py-sc-fermi, on r2SCAN's energies with HSE06's band edges predicts that Lu₂Pb₂O₇ in Fd3̄m (remark: perhaps far too low) has a common logarithm of the number of mobile holes per cubic centimetre at 700 K of 10.6.

py-sc-fermi, on r2SCAN's energies with HSE06's band edges gives pyrochlore In₂Ge₂O₇ (remark: perhaps far too low) a common logarithm of the number of mobile holes per cubic centimetre at 700 K of 4.6.

py-sc-fermi, on r2SCAN's energies with HSE06's band edges gives chalcopyrite MgGeAs₂ (put: Na, on: Mg, density: 19, kelvin: 700, level: hse06-edges) a common logarithm of the number of mobile holes per cubic centimetre at 700 K of 15.3 and a Fermi energy EF above the valence band maximum at 700 K of 0.55 eV.

py-sc-fermi, on r2SCAN's energies with HSE06's band edges gives MgHgSe2 in I-42d (put: acceptor, on: anion, density: 20, kelvin: 700, level: hse06-edges) a common logarithm of the number of mobile holes per cubic centimetre at 700 K of 13.1 and a Fermi energy EF above the valence band maximum at 700 K of 1.00 eV.

the equilibrium of acceptors and holes (r2SCAN, with HSE06's dopant levels and band edges) predicts that wurtzite AlN in P6₃mc (put: acceptor, on: cation, density: 19, kelvin: 700, level: hse06) has a common logarithm of the number of mobile holes per cubic centimetre at 700 K of 9.4 and a Fermi energy EF above the valence band maximum at 700 K of 1.51 eV.